* clean TiN(100) vs. amorphous Si3N4 (4.3 NH2/nm², 4.3 NH/nm²), initial uptake of (1-ethyl-1,4-cyclohexadiene)(ethylbenzene)ruthenium after the inhibitor aniline (100 Pa; a layer with a one-molecule gap in each cell wherever it stays), precursor at 10 Pa: transition-state theory on r²SCAN+rVV10 (no better than guessing on published processes) (remark: this method missed its lab check on sticking probabilities; first steps on ideal surfaces, not a film's selectivity; one patch of a glass that a learned potential made; the slab has a lower form; this approach missed its lab check on selectivity; uptake on Si3N4 is rough; uptake on TiN(100) is rough) log₁₀ of the uptake-rate ratio of TiN(100) to Si3N4 at 250 °C -5.4, log₁₀ of the uptake-rate ratio of TiN(100) to Si3N4 at 350 °C -5.0